Calculated properties

r²SCAN predicts that cubic Zr6PtSn [Pm-3, cubic] has a V_zz at the Zr nucleus of 11.2 ×10²¹ V/m², an electric field gradient asymmetry η at the zirconium nucleus of 0.68, a Zr NQCC (absolute value) of 47.8 MHz, a highest NQR transition frequency for Zr of 13.4 MHz, a V_zz at the Pt nucleus of 0.00 ×10²¹ V/m² and a V_zz at the Sn nucleus of 0.00 ×10²¹ V/m².
r²SCAN gives orthorhombic MnTe2 [Pnnm, orthorhombic] a V_zz at the Mn nucleus of 0.91 ×10²¹ V/m², an electric field gradient asymmetry η at the manganese nucleus of 0.53, a Mn NQCC (absolute value) of 7.29 MHz, a highest NQR transition frequency for Mn of 2.08 MHz, a V_zz at the Te nucleus of 66.1 ×10²¹ V/m² and an electric field gradient asymmetry η at the tellurium nucleus of 0.13.
r²SCAN+rVV10 predicts that hexagonal SrPd3Bi3 [P63/m, hexagonal] has a V_zz at the Sr nucleus of -0.07 ×10²¹ V/m², an electric field gradient asymmetry η at the strontium nucleus of 0.00, a Sr NQCC (absolute value) of 0.552 MHz, a highest NQR transition frequency for Sr of 0.092 MHz, a V_zz at the Pd nucleus of 8.25 ×10²¹ V/m² and an electric field gradient asymmetry η at the palladium nucleus of 0.66.
r²SCAN+rVV10 gives monoclinic La6Ge2Sb3Te [C2/m, monoclinic] a V_zz at the Ge nucleus of 1.46 ×10²¹ V/m², an electric field gradient asymmetry η at the germanium nucleus of 0.99, a Ge NQCC (absolute value) of 6.91 MHz, a highest NQR transition frequency for Ge of 1.05 MHz, a V_zz at the Te nucleus of -1.29 ×10²¹ V/m² and an electric field gradient asymmetry η at the tellurium nucleus of 0.69.
r²SCAN gives orthorhombic Ca2NiPdZn [Imm2, orthorhombic] a V_zz at the Ca nucleus of -2.24 ×10²¹ V/m², an electric field gradient asymmetry η at the calcium nucleus of 0.94, a Ca NQCC (absolute value) of 2.21 MHz, a highest NQR transition frequency for Ca of 0.428 MHz, a V_zz at the Ni nucleus of -4.49 ×10²¹ V/m² and an electric field gradient asymmetry η at the nickel nucleus of 0.61.
r²SCAN+U+rVV10 gives LiFe3Cl8 [C2/m] a V_zz at the Li nucleus of -0.013 ×10²¹ V/m², an electric field gradient asymmetry η at the lithium nucleus of 0.36, a Li NQCC (absolute value) of 0.012 MHz and a highest NQR transition frequency for Li of 0.006 MHz.
r²SCAN+rVV10 predicts that trigonal NaTlCdCl6 [P-31c, trigonal] has a V_zz at the Cd nucleus of 0.79 ×10²¹ V/m², an electric field gradient asymmetry η at the cadmium nucleus of 0.00, a V_zz at the Cl nucleus of -11.8 ×10²¹ V/m², an electric field gradient asymmetry η at the chlorine nucleus of 0.85, a Cl NQCC (absolute value) of 23.4 MHz and a highest NQR transition frequency for Cl of 13.0 MHz.
r²SCAN gives tetragonal Rh2InGa [P4/mmm, tetragonal] a V_zz at the Rh nucleus of 1.58 ×10²¹ V/m², an electric field gradient asymmetry η at the rhodium nucleus of 0.00, a V_zz at the In nucleus of -3.90 ×10²¹ V/m², an electric field gradient asymmetry η at the indium nucleus of 0.00, an In NQCC (absolute value) of 72.9 MHz and a highest NQR transition frequency for In of 12.1 MHz.